Simulation summary

[PBEsol0] TiSnPt2S8 (space group P3m1), neutral Sn interstitial, 36-atom cell (remark: doubtful: the k-mesh, or the interpolation on it, may be too coarse): net spin moment of the cell = 0.500 μB
[LDA] β-InSe (space group P63/mmc), Te substituting for In, 1 in 16: net spin moment of the cell = 0.998 μB, largest spin moment on one atom = 0.209 μB
[LDA] eitelite Na2MgC2O6, neutral V_Mg, 44-atom host supercell: net spin moment of the cell = 2 μB, largest spin moment on one atom = 0.120 μB
[r2SCANh] Al4 As3 Ga2 Sb3 (space group #6), neutral V_As (site 2 of 3), 24-atom host supercell (remark: doubtful): net spin moment of the cell = 0.000 μB, largest spin moment on one atom = 0.000 μB
[LDA] 3R-MoS2, Bi_Mo, substituted fraction x = 1/12 (remark: doubtful): net spin moment of the cell = 0.417 μB, largest spin moment on one atom = 0.099 μB
[OFR2] RbAuC2 (space group P4/mmm), neutral Cu interstitial, 32-atom cell (remark: doubtful): net spin moment of the cell = 0.304 μB, largest spin moment on one atom = 0.011 μB
[GGA-PBEsol] Fr4IrO4 (space group C2/m), neutral Fr vacancy (4-fold site), 36-atom cell (remark: not the ground state; doubtful: the cell isn't fully relaxed): net spin moment of the cell = 5.173 μB, largest spin moment on one atom = 1.178 μB
[r2SCAN+D3(BJ)-ATM] Cl9 Cs5 Nb2 S4 (space group #71), Mo_Nb, substituted fraction x = 1/4: net spin moment of the cell = 1 μB, largest spin moment on one atom = 0.739 μB
[r2SCAN+rVV10] Ge1 Na2 Se3 (space group #14), As_Se (site 2 of 3), substituted fraction x = 1/24: net spin moment of the cell = 1 μB, largest spin moment on one atom = 0.389 μB
[LDA] In1 Na3 O8 P2 (space group #12), neutral V_Na (6-fold site), 42-atom host supercell (remark: doubtful): net spin moment of the cell = 0.319 μB, largest spin moment on one atom = 0.041 μB
[r²SCAN] F4 Fr2 Pd1 (space group #123), Cu_Pd, substituted fraction x = 1/4: net spin moment of the cell = 1 μB, largest spin moment on one atom = 0.740 μB
[SCAN+rVV10] AgAlTe2 (space group I-42d), Fe substituting for Ag, 1 in 8: net spin moment of the cell = 3 μB, largest spin moment on one atom = 2.782 μB
[r²SCAN] bridgmanite (MgSiO3), Pt_Mg, substituted fraction x = 1/8: net spin moment of the cell = 2 μB, largest spin moment on one atom = 1.248 μB
[GGA-PBEsol] H4 Pd1 Rb2 (space group #136), Sb_Pd, substituted fraction x = 1/8: net spin moment of the cell = 1 μB, largest spin moment on one atom = 0.077 μB
[SCAN+rVV10] FeSi-type RuSi (space group P213), Ti substituting for Ru, 1 in 16 (remark: doubtful: the moment doesn't fit the electron count, so bands are partly filled on this k-mesh): net spin moment of the cell = 1.408 μB, largest spin moment on one atom = 0.259 μB
[HSE06] Mo1 Nb1 Se1 Te3 (space group #156), neutral F_i, 24-atom host supercell: net spin moment of the cell = 1.609 μB, largest spin moment on one atom = 0.485 μB, density of states within about 0.4 eV of the Fermi level = 0.187 states/eV per atom, spin polarisation near the Fermi level = -38.52 %
[HSE06+D3(BJ)] ordered MoSe1.5Te0.5 (space group #187), Br_Te, substituted fraction x = 1/6 (remark: doubtful): net spin moment of the cell = 1 μB
[SCAN+rVV10] Sc3NO3 (space group P21/m), C substituting for N, 1 in 4: net spin moment of the cell = 0.999 μB, largest spin moment on one atom = 0.319 μB
[r2SCAN+rVV10] BaVO3Cl (space group Pnma), S substituting for Cl, 1 in 8: net spin moment of the cell = 1 μB, largest spin moment on one atom = 0.768 μB
[PBEsol+D3(BJ)] Ag1 Rb5 Sb2 (space group #166), neutral V_Ag, 32-atom host supercell: net spin moment of the cell = 0.990 μB, largest spin moment on one atom = 0.348 μB
[LDA] InAl3AsSb3 (space group Pm), neutral Sb vacancy (next to 2 Al and 2 In), 32-atom cell (remark: doubtful): net spin moment of the cell = 0.000 μB, largest spin moment on one atom = 0.000 μB
[r2SCAN+rVV10] Al4 Ga1 N8 Sc3 (space group #8), neutral V_N (site 2 of 8), 32-atom host supercell (remark: doubtful): net spin moment of the cell = 0.500 μB, largest spin moment on one atom = 0.053 μB
[GGA-PBEsol] In7 Pt3 (space group #229), Mn_Pt, substituted fraction x = 1/12 (remark: doubtful): net spin moment of the cell = 2.86 μB
[GGA-PBEsol] Al2O3 (space group Pbcn), Te substituting for Al, 12.5% Te (remark: doubtful): net spin moment of the cell = 0.120 μB, largest spin moment on one atom = 0.024 μB
[r2SCAN+D3(BJ)] Ag1 P1 S4 (space group #2), neutral V_S (site 2 of 4), 36-atom host supercell (remark: doubtful: the moment doesn't fit the electron count, so bands are partly filled on this k-mesh): net spin moment of the cell = 1 μB, largest spin moment on one atom = 0.117 μB
[r2SCAN+rVV10] Ag1 Cl6 Co1 Rb2 (space group #225), neutral V_Ag, 40-atom host supercell (remark: doubtful: the moment doesn't fit the electron count, so bands are partly filled on this k-mesh): net spin moment of the cell = 11.43 μB, largest spin moment on one atom = 2.684 μB
[BEEF-vdW] Co1 Ni9 Pd2 (space group #123), neutral V_Ni (site 2 of 4), 48-atom host supercell (remark: doubtful): net spin moment of the cell = 32.03 μB
[LMBJ] Be1 S4 Zn3 (space group #215), Ga_Zn, substituted fraction x = 1/12: net spin moment of the cell = 1 μB, largest spin moment on one atom = 0.353 μB
[GGA-PBEsol] O8 P2 Rb1 Ta1 (space group #12), neutral Ta_i, 36-atom host supercell: net spin moment of the cell = 1 μB, largest spin moment on one atom = 0.270 μB
[r²SCAN] ZnAl2O4 spinel (space group Fd-3m), Ru substituting for Al, 1 in 8: net spin moment of the cell = 1 μB, largest spin moment on one atom = 0.722 μB
[r2SCAN+D3(BJ)-ATM] α-TeVO4, Ta_V, substituted fraction x = 1/8: net spin moment of the cell = 8 μB, largest spin moment on one atom = 1.584 μB
[HSE06] Cu1 Fe1 O3 S1 Sr2 (space group #129), Y_Sr (9-fold site), 25% Y doping: net spin moment of the cell = 9 μB, largest spin moment on one atom = 3.873 μB